Computed values

## SrMg₁₁Ag(010) surface (space group C2/m), outermost layer a half-occupied layer of Mg, subsurface 2 Mg and 2 Mg
DFT (r2SCAN) results
E_surf: 0.84 J m-2

## AlB2-type zirconium diboride, dilute substitutional Sr impurity at the Zr site
DFT (r2SCAN) results
remark: with a chemical potential of -3.19 eV for the replaced atom
dissolution energy from the elemental solute: 1.71 eV

## Ca₄SiN₄ (space group P2₁/c), H interstitial, at the allowed chemical potentials that minimize its formation energy
r2SCAN with HSE06 band edges results
remark: further charges may be stable
ΔH_f (E_F = E_VBM + E_g/2): 0.34 eV

## barium digermanate(001) surface (space group Cmce), outermost layer Ba, subsurface 2 O
DFT (r2SCAN) results
theoretical energy gap at the surface: 2.77 eV

## tin(II) hydrogen phosphate (space group P2₁/c), substitutional F impurity at the O site, 4e (0.49, 0.08, 0.77), μ_i from equilibrium with the host's decomposition phases
r2SCAN+rVV10 with HSE06 band edges results
ΔE_f(q = +1) with the Fermi energy at the VBM: -1.29 eV
ΔE_f(q = -1) with the Fermi energy at the VBM: 3.15 eV

## monoclinic hafnium oxide (space group P2₁/c), Sr–Al defect pair (Sr_Hf–Al_Hf)
hybrid DFT (HSE06) results
remark: the host may rearrange around Al_Hf–Sr_Hf(+1); a lower state of Al_Hf–Sr_Hf(+1) may be missing; the host may rearrange around Sr_Hf(+1)
binding energy E_b ((Al_Hf-Sr_Hf) (q = +1) from Al_Hf (q = 0) + Sr_Hf (q = +1), positive means attraction): 1.30 eV

## NaSmSe₂ (space group R3̄m), substitutional Tb impurity at the Na site
r2SCAN+rVV10 with HSE06 band edges results
remark: further charges may be stable; 4f levels left out
double donor level (2+/+) above E_v: 2.40 eV
double donor level (2+/+) below E_c: 0.14 eV
donor level (+/0) above E_v: 2.50 eV
donor level (+/0) below E_c: 0.04 eV

## rock-salt LaP (space group Fm-3m), Tb on La's site, in the growth that favours it most
r2SCAN+rVV10 with HSE06 band edges results
ΔH_f (E_F = E_VBM + E_g/2): 0.24 eV

## ZnTaO₃F (space group P1̄), substitutional Co impurity at the Zn site, at the allowed chemical potentials that minimize its formation energy
r2SCAN with HSE06 band edges results
remark: further charges may be stable
ΔE_f(q = +3) with the Fermi energy at the VBM: -3.34 eV
ΔE_f(q = +2) with the Fermi energy at the VBM: -2.74 eV
ΔE_f(q = +1) with the Fermi energy at the VBM: -1.99 eV
ΔE_f(q = 0) with the Fermi energy at the VBM: 0.25 eV
ΔE_f(q = -1) with the Fermi energy at the VBM: 5.06 eV
ΔE_f(q = -2) with the Fermi energy at the VBM: 10.66 eV

## YCuOSe (space group P4/nmm), O on the Se site, at the allowed chemical potentials that minimize its formation energy
r2SCAN with HSE06 band edges results
remark: further charges may be stable
ΔE_f(q = 0) with the Fermi energy at the VBM: 2.19 eV
ΔE_f(q = -1) with the Fermi energy at the VBM: 3.76 eV
ΔE_f(q = -2) with the Fermi energy at the VBM: 5.18 eV

## L12 ScRh₃(100) surface, outermost layer 2 Rh, subsurface ScRh
DFT (r2SCAN) results
E_vac − E_F: 4.85 eV

## C₁₄H₁₁O₄Rb (space group C2/c)
r2SCAN+rVV10 results
monolayer thickness excluding van der Waals radii: 13.88 angstrom
interlayer distance in the bulk crystal: 14.40 angstrom
shortest distance between atoms in adjacent layers: 2.36 angstrom

## In(IO3)3 (space group R-3)
r2SCAN+rVV10 results
electron affinity E_EA of the free-standing monolayer: 3.06 eV
monolayer thickness excluding van der Waals radii: 3.00 angstrom
relaxation strain of the exfoliated layer: 0.6 %
interlayer distance in the bulk crystal: 4.69 angstrom
shortest distance between atoms in adjacent layers: 2.78 angstrom

## LiEu₄(CN₂)₃I₃(112̄1) surface (space group P6₃/mmc), outermost layer N, subsurface C (out of LiC₃) and N, from the bulk band edges
hybrid DFT (HSE06) results
electron affinity: 2.21 eV

## Hg₃Se₂Cl₂ (space group I2₁3), vacancy on the Cl sublattice
r2SCAN+rVV10 with HSE06 band edges results
transition level (+/-) above E_v: 2.16 eV
transition level (+/-) below E_c: 0.73 eV

## 1T-platinum disulfide (space group P3̄m1), vacancy on the S sublattice
r2SCAN+rVV10 with HSE06 band edges results
acceptor level (0/-) above E_v: 0.82 eV
acceptor level (0/-) below E_c: 0.40 eV

## Nb₂Se₉ (space group P1̄), self-trapped hole
r2SCAN+rVV10 results
self-trapping energy: 0.09 eV
energy level above the valence band maximum: 0.33 eV
distortion energy E_dist: 0.24 eV

## SrB₂S₄ (space group P2₁/c), substitutional Li impurity at the Sr site, at the allowed chemical potentials that minimize its formation energy
r2SCAN with HSE06 band edges results
remark: further charges may be stable
ΔH_f (E_F = E_VBM + E_g/2): -0.27 eV

## Ba₄In₆O₁₃(010) surface (space group Iba2), outermost layer InO, subsurface O
DFT (r2SCAN) results
O surface-atom displacement along the outward normal, referenced to the slab center: -0.08 angstrom
In surface-atom displacement along the outward normal, referenced to the slab center: -0.22 angstrom

## Al₂Te₂Se(110) surface (space group Imm2), outermost layer Te, subsurface Al
r2SCAN+rVV10 results
E_surf: 0.50 J m-2

## PtIn₆Ge₂O₉ (space group Fm3̄m), substitutional Sb impurity at the Ge site
r2SCAN with HSE06 band edges results
emission FWHM at 300 K for hole capture in charge state -1: 0.48 eV

## Y2OS2 (space group P21/c), O on S's site, site 4e at 0.18 0.63 0.58
r2SCAN with HSE06 band edges results
unpaired electron number in the q = +1 state: 1
unpaired electron number in the q = 0 state: 0.00

## YSc (space group Pmma), (101) surface, ending in Sc over Y
DFT (r2SCAN) results
sphere-integrated magnetisation of the outermost scandium atoms: 0.19 μ_B
sphere-integrated magnetisation of the outermost yttrium atoms: 0.12 μ_B

## Ga₂CrMoO₆(100) surface (space group C2/c), outermost layer Ga, subsurface O, from the bulk band edges
hybrid DFT (HSE06) results
electron affinity: 3.81 eV